Formula & Case & Method & Remark & Initial-state In 1s core-level binding energy shift relative to the In average in the defect-free film [eV] & Initial-state In 1s core-level binding energy shift relative to the same atom in the defect-free structure [eV] \\
\hline
amorphous InGaZnO4 & In atom (bonded to 5 O; 3.27 Å from the defect) at interstitial H (charge -1; as H on metal; nearest metals Ga at 1.6 Å, Ga at 2.1 Å, Zn at 3.3 Å, In at 3.3 Å and Ga at 3.3 Å) & r2SCAN & not checked against measurements; a learned potential made the glass; usually not the lowest form at this charge; without the cell's charged background, about 0.2 eV higher per unit of positive charge; with the core hole its sign may differ & 0.40 & -0.10 \\